formula & space group & system & functional & electron affinity χ [eV] \\
\hline
(110) O3PbRb2 surface & Pnma, #62 & 7.9 Å thin film & LDA & 2.9 \\